We ran a thermal average over PBEsol's bands (fitted to HSE06's, with spin-orbit coupling) on defect chalcopyrite CdIn2Te4 (space group I-4, tetragonal) and found that its conductivity effective mass of holes from the HSE06 band structure is 0.570 m0. When AgMg2InS4 (space group Cm, monoclinic) is calculated with a thermal average over PBEsol's bands (fitted to HSE06's, with spin-orbit coupling) (remark: not converged), the conductivity effective mass of holes from the HSE06 band structure is 1.206 m0.